Simulation summary

Q: What does DFT (r2SCAN) give for a defect pair of zirconium at the silicon position and zirconium at the silicon position in α-quartz SiO₂ in P3₂21 (ground-state structure at each charge state q) (remark: the supercell may bias an open shell's anisotropy; depends on the cell's size; not checked against measurements)?
A: The lowest principal elastic dipole moment at charge +1 and E_F = E_v (positive sign: defect expands the lattice) is -3.7 eV, the second-largest principal value of the elastic dipole tensor P_ij at q = +1 with the Fermi level at the valence band edge (positive sign for expansion) is 2.9 eV and the most positive principal value of the elastic dipole tensor for charge state +1, Fermi level pinned at the VBM (positive for an expansive defect) is 14.0 eV.

Task: estimate the r2SCAN with semicore states result for an O atom (bonded to 2 In and 2 Zn at 2.02 to 2.10 Å) in amorphous mixed oxide of indium, gallium and zinc in the atomic proportions 3:1:1 (defect-free quenched configuration #5) (remark: such values missed their lab check; a learned potential made the glass).
Answer: electric quadrupole coupling constant C_Q of the O-17 nucleus 2.19 MHz

Task: estimate the CCSD(T) with a fixed core hole on r2SCAN+rVV10 geometries result for a Cl atom (bonded to F) of gaseous chlorine monofluoride (ClF) (single molecule in vacuum).
Answer: Cl 2p3/2 binding energy shift relative to Cl bonded to H in gas-phase HCl 1.94 eV

Q: What does LAK with a full core hole on r2SCAN geometries give for an O atom (neighbours Ga at 1.85 Å (which has 4 O), Ga at 1.92 Å (4 O), In at 2.11 Å (5 O); 2.26 Å from the defect) at an O vacancy (charge +2; the missing O was bonded to 1 In and 2 Ga; nearest metals Ga at 2.0 Å, Ga at 2.3 Å, In at 2.5 Å, Ga at 2.9 Å and Ga at 3.1 Å) in amorphous oxide of In and Ga in the atomic ratio 1:2 (smeared by 1 eV, energy axis anchored to the peak position measured for ZnO) (remark: such values missed their lab check; a learned potential made the glass)?
A: The X-ray absorption onset E_onset at the O K edge (0.25 Mb criterion) is 532.32 eV, the absorption-weighted mean photon energy ⟨E⟩ at the O K edge from 528 to 548 eV is 538.44 eV, the O K-edge XAS peak position (1st of 4 peaks) is 533.7 eV, the position of the 2nd of 4 oxygen K-edge absorption peaks is 535.6 eV, the position of the 3rd of 4 oxygen K-edge X-ray absorption peaks is 538.4 eV and the oxygen K-edge absorption peak energy (4th of 4 peaks) is 545.7 eV.

Q: What does DD-PBE0 on HSE06 geometries give for tungsten at the hafnium position in HfO₂ in Pca2₁ (charge -3, spin 1/2, about C1 symmetry, nucleus: Hf with 7 O at 2.03 to 2.28 Å, 3.04 Å from the atom with the most spin) (remark: hardly checked against measurements for such a metal; the electron may be partly the host's own; the isotropic part lacks core polarization)?
A: The isotropic hyperfine coupling constant of ¹⁷⁷Hf is -10.8 MHz and the axial part (A∥ − A_iso)/2 of the ¹⁷⁷Hf hyperfine tensor is 0.88 MHz.

Task: estimate the harmonic transition-state theory on RPBE//rev-vdW-DF2 result for the surface reaction Co(CH₂CCH₂)(CO)_ads → Co(CO)_ads + CH₂CCH₂_ads over Co(0001) (remark: the saddle has no imaginary mode on a rigid slab).
Answer: log₁₀ of the forward rate constant k_f (s⁻¹) at 200 °C 7.4, log₁₀ of the forward rate constant k_f (s⁻¹) at 300 °C 8.5 and log₁₀ of the forward rate constant k_f (s⁻¹) at 400 °C 9.2

Q: What does ωB97X-D3(BJ) give for the product complex of the gas-phase ligand exchange Ru(acac)2(CO)2 + Al(CH3)3 → Ru(acac)(CH3)(CO)2 + Al(acac)(CH3)2 (singlet; acac: acetylacetonate)?
A: The length of the Ru–O bond that is cleaved in the reaction is 2.25 Å, the Mayer bond index of the Ru-O bond that the reaction cleaves is 0.15, the length of the Al–C bond that is cleaved in the reaction is 3.56 Å, the Mayer bond index of the Al-C bond that the reaction cleaves is 0.02, the d(Ru–C) for the bond formed by the reaction is 2.08 Å and the bond order (Mayer) of the Ru–C bond formed on going from reactants to products is 1.05.

Q: What does harmonic transition-state theory on optB88-vdW//rev-vdW-DF2 give for SiCl₄* → SiCl₃* + Cl* on Co-precovered, Si-terminated CoSi₂(111) (5.4 Co/nm²) (cell cross-section 1.12 nm^2) (remark: the same calculation in rev-vdW-DF2 missed its lab check on clean surfaces' barriers; the program warned about an electronic state; the saddle is mainly another motion than the bond's breaking; may be too fast, as any rise to the separated fragments isn't counted)?
A: The log₁₀ of the forward rate constant k_f (s⁻¹) at 200 °C is 9.7, the log₁₀ of the forward rate constant k_f (s⁻¹) at 300 °C is 10.2, the log₁₀ of the forward rate constant k_f (s⁻¹) at 400 °C is 10.6 and the reactive sticking coefficient at 300 °C (log10) is 0.0.